DFT results

magnesium oxide (MgO), Ti on the Mg site paired with N on the O site, charge -1, spin 1, about C2 symmetry, nucleus: O with 5 Mg at 2.03 to 2.14 Å and 1 Ti at 2.19 Å, 2.19 Å from the atom with the most spin, mean of 2 alike; DD-PBE0 on HSE06 geometries; ¹⁷O isotropic hyperfine coupling constant 0.77 MHz; uniaxial hyperfine constant b of the oxygen-17 nucleus (A∥ = a + 2b) -1.47 MHz; eQV_zz/h at the ¹⁷O nucleus -0.23 MHz; spin density integrated over the atom's Voronoi cell 0.040 electrons